Computed values

* Cu (#225), +1% uniaxial strain along [110]: PBEsol electron-phonon coupling parameter 0.121, electron mean free path λ (300 K) 40.59 nm [experiment: unstrained Cu (Fm-3m): electron–phonon coupling constant 0.08 (femtosecond pump-probe reflectivity)]
* Ta (#229): r²SCAN electron-phonon coupling parameter 1.015, electron mean free path λ (300 K) 3.362 nm [experiment: electron–phonon coupling constant 0.69 (empirical, from tunnelling or Tc measurements)]
* TaAu (Pmmn): r²SCAN electron-phonon coupling parameter 0.396, electron mean free path λ (300 K) 7.430 nm
* WNb2Mo3 (#38): r²SCAN electron-phonon coupling parameter 0.252, electron mean free path λ (300 K) 17.98 nm
* TaTiB4 (Pmmm), 1 + 1 superlattice: PBEsol electron-phonon coupling parameter 0.296, electron mean free path λ (300 K) 17.25 nm
* IrRu (Pmmn): r²SCAN electron-phonon coupling parameter 0.569, electron mean free path λ (300 K) 6.085 nm
* MgYCu2 (Fm-3m): PBEsol (remark: doubtful: two programs disagree under PBEsol) electron-phonon coupling parameter 0.707
* CaSrAgGa (F-43m): r²SCAN electron-phonon coupling parameter 0.498, electron mean free path λ (300 K) 4.963 nm
* BaScMg (#74): r²SCAN electron-phonon coupling parameter 0.492, electron mean free path λ (300 K) 2.378 nm
* MnP-type NiSi (#62), -2% uniaxial strain along [001]: PBEsol electron-phonon coupling parameter 0.197, electron mean free path λ (300 K) 16.54 nm
* Ta2Pd (#69): r²SCAN electron-phonon coupling parameter 0.573, electron mean free path λ (300 K) 5.115 nm
* Ga4N3As (#156), -1.5% biaxial strain in the (10-10) plane: r²SCAN electron-phonon coupling parameter 0.236, electron mean free path λ (300 K) 24.30 nm
* ScHfIrPd (#216): r²SCAN electron-phonon coupling parameter 0.530, electron mean free path λ (300 K) 5.407 nm
* PdNi3Si4 (#38), +1% biaxial strain in the (100) plane: PBEsol electron-phonon coupling parameter 0.279, electron mean free path λ (300 K) 11.59 nm
* Ni6Zn2N (#225): r²SCAN electron-phonon coupling parameter 0.300, electron mean free path λ (300 K) 5.896 nm
* LaNiAl2 (#63): r²SCAN electron-phonon coupling parameter 0.335, electron mean free path λ (300 K) 6.765 nm
* Co4HfTiSi4 (#65): r²SCAN electron-phonon coupling parameter 0.255, electron mean free path λ (300 K) 7.959 nm
* YNi3Ga2 (#65): r²SCAN electron-phonon coupling parameter 0.403, electron mean free path λ (300 K) 6.012 nm
* HfZrW4 (F-43m): PBEsol electron-phonon coupling parameter 0.217, electron mean free path λ (300 K) 14.72 nm
* ZrTa2W3 (P2/m), on the lattice of TiTa2W3: PBEsol electron-phonon coupling parameter 0.686, electron mean free path λ (300 K) 5.587 nm
* Cu5Sn (C2): PBEsol electron-phonon coupling parameter 0.281, electron mean free path λ (300 K) 15.70 nm
* HfZr2AlC4 (Pmmm): r²SCAN electron-phonon coupling parameter 0.560, electron mean free path λ (300 K) 5.678 nm
* C54 TiSi2 (#70), +2.4% uniaxial strain along [001], other dimensions held: r²SCAN electron-phonon coupling parameter 0.311, electron mean free path λ (300 K) 10.81 nm
* Zr2TaC3 (#71): r²SCAN electron-phonon coupling parameter 0.511, electron mean free path λ (300 K) 7.278 nm